Calculated properties

V6RhPt (Pm-3); vdW-DF-cx; density of states within about 0.4 eV of the Fermi level: 1.154 states/eV per atom
PtRh3Ca2 (#166); optB88-vdW; density of states within about 0.4 eV of the Fermi level: 0.845 states/eV per atom
Sn2TaSSe5 (#156); optB88-vdW; density of states within about 0.4 eV of the Fermi level: 0.248 states/eV per atom
NiCoSi (#62); r2SCAN; density of states within about 0.4 eV of the Fermi level: 0.765 states/eV per atom
TiNbSi (P31m); HSE06; density of states within about 0.4 eV of the Fermi level: 0.527 states/eV per atom
L12 NbRu3 (Pm-3m), Al substituting for Nb, 1 in 8; HSE06; density of states within about 0.4 eV of the Fermi level: 0.835 states/eV per atom
Mo3TaSe4Te4 (#8), O_i⁰ center, cell size N_atoms = 24; r2SCAN; density of states within about 0.4 eV of the Fermi level: 0.265 states/eV per atom
Rh2NiGa3 (P4/mmm); TPSS; density of states within about 0.4 eV of the Fermi level: 0.455 states/eV per atom
Pt2CoIrLa6 (#146), Y_La center (site 2 of 2), 1/24 substitution; SG4; density of states within about 0.4 eV of the Fermi level: 0.762 states/eV per atom
IrRhMnSi (#216); optPBE-vdW; density of states within about 0.4 eV of the Fermi level: 0.609 states/eV per atom; spin polarisation near the Fermi level: -18.98 %; largest spin moment on one atom: 3.588 μB
ZrHf2S4Te2 (#164); HSE06+D3(BJ); density of states within about 0.4 eV of the Fermi level: 0.144 states/eV per atom
rock-salt hafnium carbide, Rh_Hf center, 1/16 substitution; PBEsol+SOC; density of states within about 0.4 eV of the Fermi level: 0.236 states/eV per atom